Computed values

With r2SCAN, we obtain for Nb3Ta2Cs5O10F10 (Cm, No. 8) a largest coupling of a longitudinal thickness vibration of 31.3 %, a largest longitudinal piezoelectric strain coefficient of 46.7 pC/N, a largest longitudinal piezoelectric stress coefficient of 4.02 C/m², a largest transverse coefficient e31,f of a clamped film of 3.03 C/m², a largest longitudinal piezoelectric voltage coefficient of 97.0 mV m/N and a largest harvesting figure e31,f²/ε of 20.2 GPa.
With r2SCAN, we obtain for SiO2 (R32, No. 155) a largest coupling of a longitudinal thickness vibration of 0.0 %, a largest longitudinal piezoelectric strain coefficient of 0.9 pC/N, a largest longitudinal piezoelectric stress coefficient of 0.03 C/m², a largest transverse coefficient e31,f of a clamped film of 0.05 C/m², a largest longitudinal piezoelectric voltage coefficient of 29.0 mV m/N and a largest harvesting figure e31,f²/ε of 0.1 GPa.
With r2SCAN, we obtain for Ti2PbGeO6 (R3, No. 146) a largest coupling of a longitudinal thickness vibration of 27.4 %, a largest longitudinal piezoelectric strain coefficient of 38.1 pC/N, a largest longitudinal piezoelectric stress coefficient of 1.17 C/m², a largest transverse coefficient e31,f of a clamped film of 0.90 C/m², a largest longitudinal piezoelectric voltage coefficient of 299.3 mV m/N and a largest harvesting figure e31,f²/ε of 2.4 GPa.
Calculations on 3C-AlN with r2SCAN yield a largest coupling of a longitudinal thickness vibration of 1.0 %, a largest longitudinal piezoelectric strain coefficient of 1.5 pC/N, a largest longitudinal piezoelectric stress coefficient of 0.59 C/m², a largest transverse coefficient e31,f of a clamped film of 0.51 C/m², a largest longitudinal piezoelectric voltage coefficient of 20.7 mV m/N and a largest harvesting figure e31,f²/ε of 3.7 GPa.
Calculations on BaC6Te (R3c, No. 161) with r2SCAN yield a largest coupling of a longitudinal thickness vibration of 10.1 %, a largest longitudinal piezoelectric strain coefficient of 27.0 pC/N, a largest longitudinal piezoelectric stress coefficient of 1.11 C/m², a largest transverse coefficient e31,f of a clamped film of 0.75 C/m², a largest longitudinal piezoelectric voltage coefficient of 244.6 mV m/N and a largest harvesting figure e31,f²/ε of 5.3 GPa.
With r2SCAN, we obtain for Ti3Sc4O12 (R3m, No. 160) a largest coupling of a longitudinal thickness vibration of 4.4 %, a largest longitudinal piezoelectric strain coefficient of 9.2 pC/N, a largest longitudinal piezoelectric stress coefficient of 1.52 C/m², a largest transverse coefficient e31,f of a clamped film of 2.00 C/m², a largest longitudinal piezoelectric voltage coefficient of 45.0 mV m/N and a largest harvesting figure e31,f²/ε of 12.7 GPa.
With r2SCAN+rVV10, we obtain for MgTe (P6_422, No. 181) a largest coupling of a longitudinal thickness vibration of 0.0 %, a largest longitudinal piezoelectric strain coefficient of 0.0 pC/N, a largest longitudinal piezoelectric stress coefficient of 0.00 C/m², a largest transverse coefficient e31,f of a clamped film of 0.55 C/m², a largest longitudinal piezoelectric voltage coefficient of 0.0 mV m/N and a hydrostatic piezoelectric coefficient of 0.0 pC/N.
Calculations on W2Na2O7 (Ima2, No. 46) with r2SCAN yield a largest coupling of a longitudinal thickness vibration of 19.9 %, a largest longitudinal piezoelectric strain coefficient of 41.1 pC/N, a largest longitudinal piezoelectric stress coefficient of 3.53 C/m², a largest transverse coefficient e31,f of a clamped film of 5.18 C/m², a largest longitudinal piezoelectric voltage coefficient of 75.7 mV m/N and a largest harvesting figure e31,f²/ε of 67.6 GPa.
With r2SCAN, we obtain for TiAl2ZnN4 (Pc, No. 7) a largest coupling of a longitudinal thickness vibration of 4.1 %, a largest longitudinal piezoelectric strain coefficient of 6.0 pC/N, a largest longitudinal piezoelectric stress coefficient of 1.19 C/m², a largest transverse coefficient e31,f of a clamped film of 0.87 C/m², a largest longitudinal piezoelectric voltage coefficient of 50.0 mV m/N and a largest harvesting figure e31,f²/ε of 6.6 GPa.
With r2SCAN, we obtain for NaNbO3 (R3c) a largest coupling of a longitudinal thickness vibration of 36.7 %, a largest longitudinal piezoelectric strain coefficient of 85.0 pC/N, a largest longitudinal piezoelectric stress coefficient of 5.65 C/m², a largest transverse coefficient e31,f of a clamped film of 7.29 C/m², a largest longitudinal piezoelectric voltage coefficient of 93.9 mV m/N and a largest harvesting figure e31,f²/ε of 61.2 GPa.
With r2SCAN, we obtain for ScAlCTe (Pna21) a largest coupling of a longitudinal thickness vibration of 5.5 %, a largest longitudinal piezoelectric strain coefficient of 10.8 pC/N, a largest longitudinal piezoelectric stress coefficient of 1.34 C/m², a largest transverse coefficient e31,f of a clamped film of 0.56 C/m², a largest longitudinal piezoelectric voltage coefficient of 51.6 mV m/N and a largest harvesting figure e31,f²/ε of 1.3 GPa.
Calculations on YGaAlN3 (Cc) with r2SCAN yield a largest coupling of a longitudinal thickness vibration of 8.8 %, a largest longitudinal piezoelectric strain coefficient of 11.5 pC/N, a largest longitudinal piezoelectric stress coefficient of 1.94 C/m², a largest transverse coefficient e31,f of a clamped film of 1.68 C/m², a largest longitudinal piezoelectric voltage coefficient of 65.6 mV m/N and a largest harvesting figure e31,f²/ε of 17.9 GPa.